Computed values

Compound  Symmetry  System  Theory  ΔE relative to the P3 ordered structure (25% unlike pairs) [meV atom⁻¹]
TiSnSi₂O₈  P3  P3 configuration, 88% heteroatomic pairs  MACE-MPA-0 (machine-learned potential)  -18.05